DFT results

Crystal  Space group  System  Theory  Result
AgCu2PS4  Pmn21  +1.6% biaxial strain in the (001) plane  PBEsol  strain-induced change in total energy 4.108 meV per atom; half-trace of the in-plane stress tensor (compression negative) 2.267 GPa
Ti2RhPtGa2  P-6m2, No. 187  (0001) plane strained biaxially by +1.6%  SevenNet-l3i5 (machine-learned potential)  strain-induced change in total energy 6.592 meV per atom; half-trace of the in-plane stress tensor (compression negative) 4.230 GPa
CaF2  Fm-3m  +1.5% uniaxial strain along [110], other dimensions held  WC  strain-induced change in total energy 0.871 meV per atom; uniaxial stress (+ tensile, − compressive) 2.002 GPa
Ti4RuPd  P4/mmm, No. 123  (001) plane strained biaxially by -2%  PET-MAD-S 1.6 (machine-learned potential)  strain-induced change in total energy 5.396 meV per atom; half-trace of the in-plane stress tensor (compression negative) -2.534 GPa